Computed values

- amorphous In-Ga mixed oxide with a molar In-to-Ga ratio of 1:2, Ga atom (bonded to 5 O; 3.70 Å from the defect) at an O vacancy holding one H (charge -1; as H on metal; the missing O was bonded to 1 In and 3 Ga; nearest metals Ga at 1.4 Å, Ga at 2.0 Å, Ga at 2.3 Å, In at 3.1 Å and Ga at 3.3 Å): DFT (r2SCAN) (remark: not checked against measurements; a learned potential made the glass; metals trap two of the electrons, and in HSE06 such forms are almost never as stable as charge +1; without the cell's charged background, about 0.2 eV higher per unit of positive charge; with the core hole its sign may differ) initial-state Ga 1s binding energy relative to the average for gallium in the defect-free film -0.57 eV, Ga 1s BE shift (initial state only, same atom, defective minus pristine) 0.03 eV
- C (Fd-3m), O on C's site next to O on C's site, charge -1, spin 1/2, about Cs symmetry, nucleus: O with 2 C at 1.38 Å, part of the defect, 2.04 Å from the atom with the most spin: hybrid DFT (HSE06) isotropic part of the ¹⁷O hyperfine tensor -163 MHz, ¹⁷O anisotropic HFCC A<sub>aniso</sub> (A∥ = A<sub>iso</sub> + 2A_aniso) -16.2 MHz, eQV_zz/h at the ¹⁷O nucleus -13.0 MHz, electric field gradient asymmetry parameter 0.72, ∫(ρ↑ − ρ↓) dV over the atom's Voronoi cell 0.100 electrons, s-projected spin magnetization within the atom's PAW sphere 0.017 electrons
- monoclinic ZrO2 (P21/c), Ge on Zr's site next to Si on Zr's site, charge 0, C1 symmetry, local vibrational mode: the highest of 2, mainly a stretch of O-Si: PBEsol at r2SCAN's lattice (remark: its lab check passed, but had no case like this) wave number within the harmonic approximation 902 cm-1
- diffusive transport of tin in the bulk of ruthenium: RPBE (remark: the same calculation in r2SCAN missed its lab check) activation energy for migration of the Sn–vacancy pair on Ru sites 2.34 eV
- one Cl atom on free-standing graphene with a divacancy whose 4 rim atoms each carry one H, at the saddle point for passage through the sheet: r2SCAN+rVV10 total magnetic moment μ<sub>tot</sub> (spin contribution) 1 μB
- IrAl (CsCl prototype), Σ3 (112)[1-10] symmetric tilt grain boundary, Mo on Al site, area per solute atom of 0.88 nm²: DFT (r2SCAN) (remark: not checked against measurements) E<sub>seg</sub>,min (from a substitutional site in bulk IrAl, negative if bound) -0.88 eV
- CH3CNC(CH2)CH2(ads) on CoSi2(110) with Co/Si termination: RPBE//rev-vdW-DF2 (remark: the same calculation in rev-vdW-DF2 missed its lab check; the surface itself rearranges) reaction energy to form it from the gases CH<sub>4</sub>, NH<sub>3</sub> and H<sub>2</sub> 6.65 eV
- amorphous Ga-Zn mixed oxide with a molar Ga-to-Zn ratio of 5:1, O atom (bonded to 2 Ga and 1 Zn; 2.38 Å from the defect) at interstitial H (charge -1; as H on metal; nearest metals Ga at 1.6 Å, Ga at 1.6 Å, Ga at 2.9 Å, Ga at 3.0 Å and Ga at 3.3 Å): DFT (r2SCAN) (remark: not checked against measurements; a learned potential made the glass; usually not the lowest form at this charge; without the cell's charged background, about 0.2 eV higher per unit of positive charge; with the core hole its sign may differ) initial-state O 1s binding energy relative to the average for oxygen in the defect-free film -0.33 eV, O 1s BE shift (initial state only, same atom, defective minus pristine) -0.21 eV
- the aqueous cleavage of the Hf-O bond of Hf(OH)3-OHf(OH)3 (a cluster model of HfO2) by NH2OH (by its O), 3 further explicit waters, etchant at 1 mol/L, a path on which the metal first binds the new group: ωB97M-V/C-PCM//B3LYP-D4 (remark: this method missed its lab check; the change with temperature is unreliable; the metal has fewer neighbors than in many solids, so may react far more easily than its film; the metal may hold too few waters; ωB97M-V's barriers on metals are below measured ones; forms with a further bridge, which can be much lower, were left out) log10 of the per-bond transition state theory rate in s⁻¹ at 80 °C in 1 M etchant 3.2
- initially bare Cu(111), then modified (added Br: 6.1 per nm²), recoil ejection of CuBr from the surface, kick along the outward normal to the group CuBr as a whole with ligands that it shared with its neighbours, which has 9 Cu-Cu and 2 Br-Cu bonds to the surface and whose Cu lies 2.03 Å below the highest atom, 0.66 nm² cell at 0 K: RPBE on r2SCAN geometries (remark: the same calculation in r2SCAN missed its lab check on differences between elements' cohesive energies) frozen-geometry removal energy E<sub>rem</sub> of neutral CuBr 3.04 eV
- tantalum (Im-3m, #229), randomly distributed Sn_Ta substitutional defects, defect-to-lattice-site ratio 12.0:100: DFT-PBEsol mass per unit volume 16.1 g cm⁻³, (V − V<sub>perfect</sub>)/V<sub>perfect</sub> at equal number of lattice sites (uncertainty ≥ 0.5 pp) 2.3 %
- reaction Zr(CH3)(Cp)* → Zr(CH3)* + (Cp)* on Al-terminated D023-ZrAl3(110): r2SCAN+rVV10//rev-vdW-DF2 (remark: this method puts whole depositions too far uphill) energy change of the surface reaction, each species adsorbed on its own 1.65 eV
- amorphous In-Ga mixed oxide with a molar In-to-Ga ratio of 3:1, O atom (bonded to 3 In at 2.06 to 2.17 Å), sample 8, generated by quenching, no defect introduced: HSE06 on r2SCAN geometries (remark: such values missed their lab check; a learned potential made the glass) ¹⁷O quadrupolar coupling constant C_Q -3.43 MHz
- wurtzite aluminum nitride (P6<sub>3</sub>mc, #186), Li–Ti defect pair (Li<sub>Al</sub>–Ti<sub>Al</sub>), charge -2, spin 1/2, about Cs symmetry, nucleus: N with 3 Al at 1.86 to 1.87 Å and 1 Ti at 2.16 Å, 2.16 Å from the atom with the most spin: hybrid DFT (HSE06) smallest-magnitude principal value of the ¹⁴N hyperfine tensor -0.99 MHz, intermediate-magnitude principal value of the ¹⁴N hyperfine tensor -4.03 MHz, principal ¹⁴N hyperfine coupling constant of largest magnitude -4.09 MHz, core-polarization contribution to the ¹⁴N isotropic hyperfine coupling constant -0.21 MHz
- cobalt aluminide (Pm-3m, #221), one Br atom captured by the Co monovacancy, Br with 8 Al and 6 Co neighbors: PBEsol on rescaled r2SCAN geometries (remark: not checked against measurements; run without spin, though r2SCAN would give the crystal moments; the small cell strains the interstitial, raising its energy) binding energy E<sub>b</sub> between the vacancy and the Br interstitial (zero-point vibrations omitted, positive if binding is favourable) 5.15 eV, trapping energy of interstitial bromine at the vacancy (positive if trapping is favourable, including r2SCAN zero-point energy) 5.17 eV
- Si(100)-(2×1), with one I on each dimer atom, etch step (*Si)2(*SiI)SiI + H(g) → Si-H-Si, with the radical bridging the two atoms whose bond has parted (H• breaking the Si-Si back bond), 1.18 nm² cell: r2SCAN+rVV10 (remark: includes the strain of a crowded layer) interatomic distance between the newly bonded Si and H atoms in the product 1.60 Å
- reaction AlH3(N(CH3)3)* → AlH3* + N(CH3)3* on Al/Ni-terminated NiAl(110) precovered with 3.0 Me-amd per nm², 1.64 nm² cell, Me-amd: N,N'-dimethylacetamidinate: harmonic transition-state theory on rev-vdW-DF2 (remark: this method missed its lab check on clean surfaces' barriers; getting through the layer probably has a higher barrier; may be too fast, as any rise to the separated fragments isn't counted) lg(k<sub>fwd</sub>/s⁻¹) at 200 °C 3.6, lg(k<sub>fwd</sub>/s⁻¹) at 300 °C 4.8, lg(k<sub>fwd</sub>/s⁻¹) at 400 °C 5.6, base-10 logarithm of the reaction probability per incident gas molecule at 300 °C, if not blocked by the layer -7.8
- α-alumina (R-3c, #167), Al-site Rh, charge -2, spin 1, about C3 symmetry, nucleus: Al with 6 O at 1.91 to 1.93 Å, 2.66 Å from the atom with the most spin: hybrid DFT (HSE06) ²⁷Al C<sub>Q</sub> 1.65 MHz, electric field gradient asymmetry parameter 0.00, ∫(ρ↑ − ρ↓) dV over the atom's Voronoi cell -0.004 electrons, s-projected spin magnetization within the atom's PAW sphere -0.001 electrons, integrated p spin density inside the atomic PAW sphere -0.001 electrons, integrated d spin density inside the atomic PAW sphere -0.001 electrons
- amorphous In-Ga-Zn oxide (In:Ga:Zn = 1:2:1), O atom (bonded to 2 Ga and 1 Zn at 1.81 to 1.95 Å), defect-free, quenched sample 6: DFT (r2SCAN) (remark: such values missed their lab check; a learned potential made the glass) ¹⁷O quadrupolar coupling constant C_Q 4.85 MHz, quadrupolar asymmetry parameter η<sub>Q</sub> 0.11
- amorphous In-Zn mixed oxide with a molar In-to-Zn ratio of 1:2, In atom (bonded to 6 O; 3.80 Å from the defect) at interstitial H (charge -1; as H on metal; nearest metals Zn at 1.6 Å, In at 1.9 Å, Zn at 2.1 Å, Zn at 2.6 Å and Zn at 3.2 Å): HSE06 on r2SCAN geometries (remark: such values missed their lab check, which had only other elements; a learned potential made the glass; usually not the lowest form at this charge) indium-115 quadrupolar coupling C_Q 168 MHz
- transition state for the gas-phase protolysis reaction SiI<sub>2</sub>(CH<sub>3</sub>)<sub>2</sub> + HI → SiI<sub>3</sub>CH<sub>3</sub> + CH<sub>4</sub>, on the singlet surface: ωB97X-D3(BJ) length of the Si-C bond being cleaved 2.16 Å, Mayer bond order (MBO) of the Si–C bond being broken 0.60, length of the H-I bond being cleaved 2.15 Å, Mayer bond order (MBO) of the H–I bond being broken 0.33, r_Si–I (forming bond) 3.02 Å, Mayer bond order (MBO) of the Si–I bond being formed 0.45
- the reaction CH3CH2I* → C2H5* + I* on Rh(111) precovered with 6.0 Cl per nm², 1.01 nm² cell: r2SCAN+rVV10//rev-vdW-DF2 (remark: the same calculation in rev-vdW-DF2 missed its lab check on clean surfaces' barriers; any barrier to entering the layer is left out; the slab's lower magnetic state isn't used) energy of the activated complex relative to the reactant in the gas phase -0.28 eV
- Co at the coincidence boundary between Mo (110) and Ru (0001), area per solute 1.05 nm², surface cell ratio 15:16, relative rotation 24.7°, residual Ru strain 3% / 0.9%: DFT (r2SCAN) (remark: this method missed its lab check; an idealized interface, with no sites tried inside the Ru) ΔW<sub>sep</sub> per solute atom (Rice-Wang), solute on the Mo fracture surface, negative for embrittlement -0.08 eV, solute-induced change in work of separation, with the solute on the Mo side after fracture -0.01 J/m^2
- amorphous In-Zn mixed oxide with a molar In-to-Zn ratio of 5:1, O atom (of a hydroxyl; neighbours In at 2.26 Å (which has 5 O), In at 2.26 Å (6 O), In at 2.30 Å (5 O); H at 1.020 Å; 1.02 Å from the defect) at interstitial H (charge +1; as a hydroxyl; nearest metals In at 2.6 Å, In at 2.6 Å, In at 2.6 Å, In at 2.8 Å and Zn at 2.8 Å), broadened by 1 eV, energy scale aligned to the experimental peak of ZnO: r2SCAN with half a core hole (remark: not checked against measurements; a learned potential made the glass; includes a lasting rearrangement of the glass) oxygen K-edge photoabsorption cross section at peak 1 of 3 0.72 Mb, O K-edge XAS intensity at the top of peak 2 of 3 (as a cross section) 0.80 Mb, oxygen K-edge X-ray absorption cross section at peak 3 of 3 1.27 Mb